evGW0 from r2SCAN run on Ga4SnSb2Se in I-42m finished: evGW0 direct band gap = 0.56 eV
evGW0 from r2SCAN run on SrMg2N2 (strontium magnesium nitride) in P-3m1, #164 finished: evGW0 direct band gap = 3.48 eV